{"formula": "Mn_Co at the Σ9 (221)[1-10] STGB in fluorite-type CoSi2", "case": "solute coverage of 0.79 nm⁻²", "xc": "DFT (r2SCAN)", "remark": "a lower, rearranged form isn't counted", "shortest Mn-Si distance [Å]": 2.31, "shortest Mn-Co distance [Å]": 2.63, "Bader charge of the Mn solute [e]": 0.05, "expansion normal to the boundary, relative to the clean one [Å]": 0.01}